Within DFT-LDA, chalcopyrite CuGaTe2 (I-42d) (+3% uniaxial strain along [100], other dimensions held) is found to have a theoretical band gap of 0.22 eV. Experiment gives unstrained CuGaTe2 (chalcopyrite, I-42d) a band gap of 1.24 eV.
C₁₄H₁₆N₂S₆ (P1̄) (4 GPa) was studied in HSE06+D3(BJ), where its theoretical band gap equals 1.53 eV.
EuRh2 (Fd-3m) (-3.6% biaxial strain in the (001) plane, other dimensions held) was studied in PBEsol+U, where its theoretical band gap equals 0.00 eV.
Within DD-RSH-CAM, Mg₂HgZnS₄ (Cm) (ε_biax = +3% in the (010) plane, all other strains zero) is found to have a theoretical band gap of 2.64 eV.
MnFe₃Al₂ (Cmmm) (6 GPa) was studied in PBEsol+DMFT, where its theoretical band gap equals 0.00 eV.
Within r2SCAN meta-GGA, PbGe₃ (P4̄m2) (ε_biax = +1% in the (110) plane, all other strains zero) is found to have a theoretical band gap of 0.00 eV.
MoSTe (Imma) was studied in r2SCAN meta-GGA, where its theoretical band gap equals 0.00 eV.
Ti₄CN₃ (Cmmm) (-1.6% uniaxial strain parallel to [010]) was studied in GGA-PBEsol, where its theoretical band gap equals 0.00 eV.
Within M06, NbIrSi (F4̄3m) (keeping the NbIrGe lattice) is found to have a theoretical band gap of 1.89 eV.
Within DFT-LDA, ScTiSnN (P3̄m1) is found to have a theoretical band gap of 0.00 eV.
Pt₅S (C2/m) was studied in GGA-PBEsol, where its theoretical band gap equals 0.00 eV.
MgCd₂Te₃ (Cm) (keeping the MgZn₂Te₃ lattice) was studied in GGA-PBEsol, where its theoretical band gap equals 1.63 eV.
SrCaMg₂Zn₂Ge₄ (C222) (+2% uniaxial strain parallel to [001]) was studied in WC, where its theoretical band gap equals 0.00 eV.
SrInGaO₄ (Imma) was studied in evGW0@r2SCAN, where its theoretical band gap equals 3.58 eV.
In2GaP2As (Immm) (at 5 GPa) was studied in r2SCAN meta-GGA, where its theoretical band gap equals 0.00 eV.
Within DFT-LDA, TaCoNi₂Al₄ (P4/mmm) is found to have a theoretical band gap of 0.00 eV.